formula  space group  functional  remark  formation energy per atom [eV/atom]
Zn7S6Te  Imm2  r²SCAN  -  -0.91
Ga3PSb2  P3m1  LAK  doubtful: it includes the strain energy of another functional's geometry  -0.29
Zn4HgSeTe4  Cm  PET-OMAD-S (machine-learned potential)  -  -0.38
LaTe2  C2/m  PET-OMAD-S (machine-learned potential)  -  -1.14
K5RbOTe2  I4mm  r²SCAN  -  -1.20
MoW2TaP4  Amm2  r2SCAN+SOC  -  -0.63
SnCdCuAgSe4  I-4  r²SCAN  -  -0.42
BiMg2PO6  Cmcm  LDA  doubtful: it includes the strain energy of another functional's geometry  -2.66
AgIrSc2  Fm-3m  LAK  -  -0.69
BaSbSi  P-6m2  SCAN  -  -0.46
Ga4InAgS4Se4  P-42m  optB88-vdW  -  -0.61
BeMgCd2S2Se2  Pm  r2SCAN+D3(BJ)  doubtful: it includes the strain energy of another functional's geometry  -1.01
ZnLu2C  P63/mmc  GGA-PBEsol  -  -0.27
Al2NiRh  Fm-3m  r²SCAN  -  -0.88
GaLiNiCa  R3m  rSCAN  doubtful: it includes the strain energy of another functional's geometry  -0.29
Fe2SnGe  P4/mmm  LDA  -  0.08
VTi3Hf2N6  P-3m1  PET-MAD-S 1.6 (machine-learned potential)  -  -1.82
WV5N6  P-62m  revTPSS  doubtful: it includes the strain energy of another functional's geometry  -1.12
Ni3ZnY2  R-3m  PET-OMat-S (machine-learned potential)  -  -0.40
In4NPAs2  P-42m  PBEsol+SOC  doubtful: it includes the strain energy of another functional's geometry  -0.03
AuY2Ge  Amm2  HSE  -  -0.98
AgCdIrH6  F-43m  N12  -  0.13
NbZrC  P-62m  WC  doubtful: it includes the strain energy of another functional's geometry  -0.14
ordered PbSe0.5Te0.5  Pmmn  r²SCAN  -  -0.54